DFT results

| formula | space group | system | functional | result |
|---|---|---|---|---|
| Ti3B2 | P4/mbm | (301) surface | r²SCAN | E_surf 2.6 J m⁻² |
| SrNi3 | No. 166 | - | r²SCAN | calculated density 7.11 g/cm³; formation energy with respect to competing phases 77 meV/atom; crystal binding energy relative to isolated atoms 3.89 eV/atom; N(EF) 0.74 per eV per atom |
| NaAg15Al16Te8Se24 | No. 1 | - | HSEsol | E_form -0.7 eV/atom |
| CaSn2O5 | No. 63 | - | HSE | theoretical bandgap energy 3.3 eV |